DFT results

formula, case, theory, remark, result
amorphous InGaZnO_x (In/Ga/Zn molar ratio 2/3/1), metal atom (of those within 4 Å) whose 1s level changes most at an O vacancy (charge +2), r2SCAN, such values missed their lab check; a learned potential made the glass; some sites include a lasting rearrangement of the glass, "absolute ⁶⁷Zn C_Q (mean of 4 sites where that metal is Zn) 22.8 MHz; minimum magnitude of the ⁶⁷Zn quadrupolar coupling constant C_Q over 4 sites where that atom is Zn 17.3 MHz; ⁶⁷Zn NMR quadrupolar coupling magnitude abs(C_Q), highest of 4 Zn sites 26.7 MHz; ⁶⁷Zn C_Q magnitude std. dev. (1σ, 4 Zn sites) 4.1 MHz; absolute ⁷¹Ga C_Q (mean of 18 sites where that metal is Ga) 24.2 MHz; smallest magnitude of the ⁷¹Ga quadrupole coupling constant C_Q over 18 sites where the metal is Ga 6.1 MHz"
amorphous oxide of In and Zn in the atomic ratio 1:1, metal with a share of the trapped electrons at an O vacancy (charge 0), LAK on r2SCAN geometries, such values missed their lab check; a learned potential made the glass; some sites may ionize in a larger cell; some sites include a lasting rearrangement of the glass, "absolute ⁶⁷Zn C_Q (mean of 10 sites where that metal is Zn) 26.9 MHz; minimum magnitude of the ⁶⁷Zn quadrupolar coupling constant C_Q over 10 sites where that atom is Zn 4.2 MHz; ⁶⁷Zn NMR quadrupolar coupling magnitude abs(C_Q), highest of 10 Zn sites 55.8 MHz; ⁶⁷Zn C_Q magnitude std. dev. (1σ, 10 Zn sites) 16.4 MHz"
amorphous oxide of Ga and Zn in the atomic ratio 1:5, metal atom (of those within 4 Å) whose 1s level changes most at an O vacancy (charge +2), r2SCAN, such values missed their lab check; a learned potential made the glass; some sites include a lasting rearrangement of the glass, "absolute ⁶⁷Zn C_Q (mean of 25 sites where that metal is Zn) 48.7 MHz; minimum magnitude of the ⁶⁷Zn quadrupolar coupling constant C_Q over 25 sites where that atom is Zn 17.0 MHz; ⁶⁷Zn NMR quadrupolar coupling magnitude abs(C_Q), highest of 25 Zn sites 63.3 MHz; ⁶⁷Zn C_Q magnitude std. dev. (1σ, 25 Zn sites) 10.7 MHz; mean abs(C_Q) of ⁶⁷Zn over 18 sites coordinated by 3 O 52.2 MHz; mean abs(C_Q) of ⁶⁷Zn over 5 sites coordinated by 4 O 30.5 MHz"
amorphous oxide of In and Zn in the atomic ratio 1:3, nearest metal to an H on metal at an O vacancy holding two H (charge +2), LAK on r2SCAN geometries, such values missed their lab check; a learned potential made the glass, "absolute ⁶⁷Zn C_Q (mean of 5 sites where that metal is Zn) 16.1 MHz; minimum magnitude of the ⁶⁷Zn quadrupolar coupling constant C_Q over 5 sites where that atom is Zn 11.2 MHz; ⁶⁷Zn NMR quadrupolar coupling magnitude abs(C_Q), highest of 5 Zn sites 24.7 MHz; ⁶⁷Zn C_Q magnitude std. dev. (1σ, 5 Zn sites) 5.4 MHz"
amorphous InGaZnO_x (In/Ga/Zn molar ratio 5/1/3), metal with a share of the trapped electrons at interstitial H (charge -1; with two electrons trapped on metals), LAK on r2SCAN geometries, such values missed their lab check; a learned potential made the glass; most sites may ionize in a larger cell; most sites include a lasting rearrangement of the glass; most sites are probably less stable than at charge +1, "absolute ⁶⁷Zn C_Q (mean of 7 sites where that metal is Zn) 18.4 MHz; minimum magnitude of the ⁶⁷Zn quadrupolar coupling constant C_Q over 7 sites where that atom is Zn 11.0 MHz; ⁶⁷Zn NMR quadrupolar coupling magnitude abs(C_Q), highest of 7 Zn sites 23.4 MHz; ⁶⁷Zn C_Q magnitude std. dev. (1σ, 7 Zn sites) 5.3 MHz"
amorphous In-Ga-Zn oxide (In:Ga:Zn = 3:1:1), nearest metal to an H on metal at an O vacancy holding one H (charge +1), HSE06 on r2SCAN geometries, such values missed their lab check; a learned potential made the glass, "absolute ⁶⁷Zn C_Q (mean of 6 sites where that metal is Zn) 19.3 MHz; minimum magnitude of the ⁶⁷Zn quadrupolar coupling constant C_Q over 6 sites where that atom is Zn 8.9 MHz; ⁶⁷Zn NMR quadrupolar coupling magnitude abs(C_Q), highest of 6 Zn sites 31.7 MHz; ⁶⁷Zn C_Q magnitude std. dev. (1σ, 6 Zn sites) 8.1 MHz"
amorphous In-Ga-Zn oxide (In:Ga:Zn = 3:1:2), nearest metal to an H on metal at an O vacancy holding two H (charge 0), LAK on r2SCAN geometries, such values missed their lab check; a learned potential made the glass; some sites include a lasting rearrangement of the glass, "absolute ⁶⁷Zn C_Q (mean of 5 sites where that metal is Zn) 23.0 MHz; minimum magnitude of the ⁶⁷Zn quadrupolar coupling constant C_Q over 5 sites where that atom is Zn 10.9 MHz; ⁶⁷Zn NMR quadrupolar coupling magnitude abs(C_Q), highest of 5 Zn sites 36.1 MHz; ⁶⁷Zn C_Q magnitude std. dev. (1σ, 5 Zn sites) 9.7 MHz"